According to LDA, BaMgGa3 (F222) has a density of states within about 0.4 eV of the Fermi level of 0.349 states/eV per atom.
At the HSE06 level, Ta4Nb4NiPd3 (I4mm, tetragonal) (at 3 GPa) shows a density of states within about 0.4 eV of the Fermi level of 0.610 states/eV per atom.
According to PBEsol, ZnCdS2 (P4/mmm, tetragonal) has a density of states within about 0.4 eV of the Fermi level of 0.216 states/eV per atom and a highest zone-centre vibration of the computed cell of 291.8 cm⁻¹.
According to WC, HfTiB4 (P6/mmm, hexagonal) (1 + 1 superlattice) (remark: doubtful: the average over energy may be far from the value at the Fermi level itself, and can even change the other way) has a density of states within about 0.4 eV of the Fermi level of 0.126 states/eV per atom.
At the PBEsol level, Nb3Si2 (P4/mbm, tetragonal) shows a density of states within about 0.4 eV of the Fermi level of 0.591 states/eV per atom.
According to r2SCAN+SOC, La2AuAg3 (Pmm2, orthorhombic) has a density of states within about 0.4 eV of the Fermi level of 0.698 states/eV per atom.
At the optB86b-vdW level, SrAgSi3 (Fmm2, orthorhombic) shows a density of states within about 0.4 eV of the Fermi level of 0.260 states/eV per atom.
At the optPBE-vdW level, V2ReCuAs2 (Imma, orthorhombic) shows a density of states within about 0.4 eV of the Fermi level of 0.578 states/eV per atom.
At the PBEsol level, VFe2Ni9 (Immm, orthorhombic) shows a density of states within about 0.4 eV of the Fermi level of 1.046 states/eV per atom, a spin polarisation near the Fermi level of -28.28 %, a shear modulus (Hill average) of 106.7 GPa, a Young's modulus (Hill average) of 276.8 GPa, a highest zone-centre vibration of the computed cell of 282.9 cm⁻¹ and a largest spin moment on one atom of 2.765 μB.
According to HSE06, Ca2Pt2Ga (C2/m, monoclinic) has a density of states within about 0.4 eV of the Fermi level of 0.344 states/eV per atom.
According to WC, Ru3RhAu4 (C222, orthorhombic) has a density of states within about 0.4 eV of the Fermi level of 1.223 states/eV per atom and an energy of mixing from RhAu and RuAu in the I41/amd structure of 8.109 meV/atom.
According to PBEsol, Cu2SnGeAs4 (I-4, tetragonal) has a density of states within about 0.4 eV of the Fermi level of 0.429 states/eV per atom, a shear modulus (Hill average) of 14.75 GPa, a Young's modulus (Hill average) of 41.46 GPa, a highest zone-centre vibration of the computed cell of 252.1 cm⁻¹, an energy of mixing from CuGeAs2 and CuSnAs2 in the I-42d structure of 2.452 meV/atom and a Poisson's ratio (Hill average) of 0.405.
At the PBEsol level, MgCr2O5 (Cmcm, orthorhombic) shows a density of states within about 0.4 eV of the Fermi level of 0.339 states/eV per atom, a spin polarisation near the Fermi level of 91.00 % and a largest spin moment on one atom of 1.917 μB.
At the rVV10 level, NbSeS4 (C2/c, monoclinic) shows a density of states within about 0.4 eV of the Fermi level of 0.351 states/eV per atom and a highest zone-centre vibration of the computed cell of 385.9 cm⁻¹.
At the r2SCAN level, Zr5TiO6 (P-6, hexagonal) shows a density of states within about 0.4 eV of the Fermi level of 0.083 states/eV per atom, a highest zone-centre vibration of the computed cell of 549.4 cm⁻¹ and an energy of mixing from TiO and ZrO in the P-62m structure of 21.39 meV/atom.
At the LDA level, NbSe2 (C2/m, monoclinic) shows a density of states within about 0.4 eV of the Fermi level of 0.555 states/eV per atom.